Simulation summary

Task: estimate the r2SCAN meta-GGA result for the PS4Sc5 (001) surface (I4/m, tetragonal).
Answer: work function 2.81 eV